DFT results

Within r2SCAN+rVV10, a freestanding (-111)-oriented monoclinic Hf0.5Zr0.5O2 (P21/c) thin film with a thickness of 6 cation layers (Hf and Zr in alternate planes, bare, doped with 1 Y for Hf and 1 interstitial H per 44 Å² cell, dopants in the second cation layer) (remark: not checked against measurements; the k-mesh can miss a band edge) is found to have an ionization energy (IE) on the side nearer the dopant atoms of 6.80 eV, an ionization potential on the side away from the dopants of 6.73 eV, an electron affinity of the surface near the dopants of 2.90 eV, an electron affinity of the far surface of 2.83 eV and a calculated VBM–CBM gap (counting any surface states) of 3.9 eV. Within one-shot HSE06 on r2SCAN+rVV10 orbitals and geometries, a free-standing Hf0.5Zr0.5O2 slab (parent phase: polar orthorhombic Pca21, orientation: (011), cation layers: 8) (clean slab, c as the polar axis, Hf layers alternating with Zr layers) (remark: not checked against measurements; it may have no barrier to the lower form; only metastable; the k-mesh can miss a band edge) is found to have an ionization energy at the positive polar face of 5.42 eV, an ionization potential of the negatively polarized surface of 7.16 eV, an electron affinity χ of the positively poled surface of 1.45 eV, a χ (P⁻ surface) of 3.19 eV and a calculated VBM–CBM gap (counting any surface states) of 4.0 eV.